At the PBEsol on r²SCAN geometries level, V_Ir at the coherent (111) twin interface in iridium [Fm-3m] (remark: not checked against measurements) shows a ΔE_seg (site adjacent to the fault plane, nearest position, negative = segregation favored) of -0.251 eV.

According to RPBE//r²SCAN+rVV10, the etch step *Ga + *OH + HI(g) → *Ga-I + H2O(g) (HI turning OH into H2O) on GaAs(110), with one OH on each top Ga and one H on each top As (1.35 nm² supercell) (remark: not checked against measurements; a higher saddle may lie on the way; the saddle covers only a later part of the step; the surface is metastable, as it has a lower form) has an activation energy from the initial state of 0.22 eV, a transition state energy with respect to the separated reactants of -0.21 eV and an overall barrier height with desorption, max(E_j − E_i) for state j after state i of 0.22 eV.